We ran hybrid DFT (HSE06) on cubic W-Fe-Zn compound WFe$_4$Zn (space group F$\bar{4}$3m) and found that its near-Fermi-level density of states (DOS, window half-width ≈ 0.4 eV) is 0.415 states/eV per atom, its spin polarisation of the electronic states near the Fermi level is 5.56 % and its maximum site-projected spin moment is 2.752 μ_B.